formula	space group	functional	result
Hg$_2$SeAt	C2	r²SCAN+rVV10	Hg 5d orbital occupancy per atom 9.9; DOS-weighted average of E − E$_{VBM}$ over occupied Hg 5d states -6.53 eV; Se 4p orbital occupancy per atom 4.8; DOS-weighted average of E − E$_{VBM}$ over occupied Se 4p states -2.68 eV; At 6p orbital occupancy per atom 5.5; DOS-weighted average of E − E$_{VBM}$ over occupied At 6p states -1.58 eV
Ba$_4$As$_2$P	I$\bar{4}$2d	r²SCAN+rVV10	Ba 5p orbital occupancy per atom 6.0; occupied Ba 5p band center relative to the Fermi level -12.83 eV; As 4s orbital occupancy per atom 1.8; occupied As 4s band center relative to the Fermi level -8.79 eV; As 4p orbital occupancy per atom 4.8; occupied As 4p band center relative to the Fermi level -0.75 eV
NiAuZn2	I4/mmm	r²SCAN	Ni 3d orbital occupancy per atom 9.1; occupied Ni 3d band center relative to the Fermi level -1.66 eV; Au 5d orbital occupancy per atom 9.7; occupied Au 5d band center relative to the Fermi level -5.68 eV; Zn 3d orbital occupancy per atom 10; occupied Zn 3d band center relative to the Fermi level -7.88 eV
Ce2Te7O17Cl2	P2/c	r²SCAN	Te 5p orbital occupancy per atom 1.9; DOS-weighted average of E − E$_{VBM}$ over occupied Te 5p states -4.25 eV; Cl 3p orbital occupancy per atom 5.7; DOS-weighted average of E − E$_{VBM}$ over occupied Cl 3p states -0.84 eV; O 2p orbital occupancy per atom 4.9; DOS-weighted average of E − E$_{VBM}$ over occupied O 2p states -2.64 eV
Ag$_5$AuSe$_3$	P$\bar{1}$	r²SCAN	Ag 4d orbital occupancy per atom 9.9; occupied Ag 4d band center relative to the Fermi level -4.17 eV; Au 5d orbital occupancy per atom 9.7; occupied Au 5d band center relative to the Fermi level -4.00 eV; Se 4p orbital occupancy per atom 4.8; occupied Se 4p band center relative to the Fermi level -3.51 eV
RaNb2F11	Ibam	r²SCAN	Nb 4d orbital occupancy per atom 2.3; occupied Nb 4d band center relative to the Fermi level -7.39 eV; F 2p orbital occupancy per atom 5.6; occupied F 2p band center relative to the Fermi level -6.64 eV
CaCoC	P2$_1$/c	r²SCAN	Co 3d orbital occupancy per atom 7.9; occupied Co 3d band center relative to the Fermi level -2.31 eV; C 2p orbital occupancy per atom 3.6; occupied C 2p band center relative to the Fermi level -4.08 eV
K$_2$EuSi$_4$O$_{10}$F	P2$_1$/m	r²SCAN	K 3p orbital occupancy per atom 6.0; DOS-weighted average of E − E$_{VBM}$ over occupied K 3p states -11.82 eV; Eu 5d orbital occupancy per atom 1.1; DOS-weighted average of E − E$_{VBM}$ over occupied Eu 5d states -3.27 eV; Eu 4f orbital occupancy per atom 6.2; DOS-weighted average of E − E$_{VBM}$ over occupied Eu 4f states -0.68 eV